DFT results

Formula & Symmetry & Theory & Remark & Calculated band gap [eV] \\
\hline
RbLa2Ag3Te8 & P4mm & hybrid DFT (HSE06) & - & 0.0 \\
Ca2InSbN4 & Pmn21 & hybrid DFT (HSE06) & - & 2.0 \\
Er$_4$Pb$_2$C & I4/mmm, no. 139 & DFT (r2SCAN) & 4f levels left out & 0.0 \\
ordered CdGeAs$_{0.5}$P$_{1.5}$ & C2, no. 5 & hybrid DFT (HSE06) & - & 1.4 \\